DFT results

| Compound | Case | Functional | Shortest H–Mo bond length between adsorbate and surface [Å] |
|---|---|---|---|
| atomic H on (CH3)3CN-precovered Mo(110) (1.7 (CH3)3CN/nm²) | A = 1.75 nm² | rev-vdW-DF2 | 1.96 |